r2SCAN+rVV10 gives a gain peak (mostly the symmetric Ge-H stretch of GeH3 bonded to Si) in the infrared difference spectrum (after less before, reacting groups only, field normal to the surface, 20 cm-1 line width) of the step GeH4(g) → GeH3* + H* (at two neighbouring top atoms (bare Si and bare Si)) on otherwise H-passivated (111) surface of Si (1.2 nm² surface cell) (remark: not checked against measurements; this method's intensities are noisy on Si and Ge, and weak ones by twofold or more; the product may have lower forms) an IR intensity gain per cell, expressed as a single line of equal peak height of 31 km/mol.

r2SCAN+rVV10 gives a gain peak (mostly the O-H stretch of hydrogen-bonded OH bonded to Si; the 3rd highest in wavenumber of 3 such) in the infrared difference spectrum (after less before, reacting groups only, field normal to the surface, 20 cm-1 line width) of the step O-H* + Si(nPr)(OMe)3 → O-Si(nPr)(OMe)2* + MeOH on OH-terminated α-cristobalite SiO₂(101) with 4.9 single Si-OH groups per nm² (1.6 nm² surface cell) (remark: not checked against measurements; the product may have lower forms) an IR intensity gain per cell, expressed as a single line of equal peak height of 250 km/mol.

r2SCAN+rVV10 gives a gain peak (mostly the Ge-H stretch of GeH bonded to three Ge) in the infrared difference spectrum (after less before, reacting groups only, field normal to the surface, 20 cm-1 line width) of the step SiH3* → SiH* + H2(g) (at two bonded surface atoms (Ge-SiH3 and Ge-H)) on otherwise H-passivated (110) surface of Ge (1.4 nm² surface cell) (remark: not checked against measurements; this method's intensities are noisy on Si and Ge, and weak ones by twofold or more; the product may have lower forms) an IR intensity gain per cell, expressed as a single line of equal peak height of 11 km/mol.